Computed values

DFT-PBEsol predicts that B migration by the interstitial mechanism in zinc-blende GaP [F-43m] (path: the lowest for long-range travel, charge -1) (remark: not checked against measurements) has an Em of 1.03 eV.

optB86b-vdW on r²SCAN geometries gives vacancy-mediated zirconium diffusion in orthorhombic Mo2C [Pbcn] (on Mo's site, paired with a vacancy of Mo, axes a < c < b) (remark: not checked against measurements; activation energies built on it missed their lab check) an activation energy for migration within the (010) plane of 2.59 eV, an upper bound on the 3D migration barrier of 2.68 eV and a highest saddle-point energy for solute jumps, relative to the most stable solute–vacancy pair of 1.67 eV.

optB86b-vdW on r²SCAN geometries gives Ag_i diffusion in tetragonal Nb4N3 [I4/mmm] (remark: not checked against measurements) an activation energy for migration within the (001) plane of 3.39 eV, an upper bound on the 3D migration barrier of 4.13 eV and a solution energy at the highest saddle point, relative to bulk Ag of 8.95 eV.

DFT (r2SCAN) gives diffusion of the substitutional S–Al-vacancy pair along the Σ3 (111)[1-10] STGB of CsCl-type RhAl (remark: not checked against measurements) a ΔEm ([1-10]) of 1.47 eV, a ΔEm ([11-2]) of 1.47 eV, a lowest-direction migration energy relative to bulk of -0.64 eV and a migration barrier in the easiest direction minus the bulk's, plus the segregation energy of -2.61 eV.

DFT (r2SCAN) gives vacancy-mediated magnesium diffusion in cubic NbC [Fm-3m] (on Nb's site, paired with a vacancy of Nb) (remark: not checked against measurements; activation energies built on it missed their lab check) a migration barrier in all three dimensions of 4.95 eV and a highest saddle-point energy for solute jumps, relative to the most stable solute–vacancy pair of 2.75 eV.

RPBE on r²SCAN geometries gives In migration by the vacancy mechanism in RuSi [Pm-3m] (on Si's site, paired with a vacancy of Si) (remark: not checked against measurements; activation energies built on it missed their lab check) a migration barrier in all three dimensions of 2.09 eV and a highest saddle-point energy for solute jumps, relative to the most stable solute–vacancy pair of 2.09 eV.

RPBE on r²SCAN geometries predicts that vacancy-mediated tin diffusion in cubic TaC [Fm-3m] (on Ta's site, paired with a vacancy of Ta) (remark: not checked against measurements; activation energies built on it missed their lab check) has a migration barrier in all three dimensions of 5.01 eV and a highest saddle-point energy for solute jumps, relative to the most stable solute–vacancy pair of 1.83 eV.

RPBE predicts that diffusion of the pair of substitutional Si and a vacancy on Ni sites in bulk CsCl-type NiAl (remark: not checked against measurements; the defect's lowest form includes an antisite, and might come apart; a path might leave an antisite behind) has a migration energy barrier of 2.11 eV.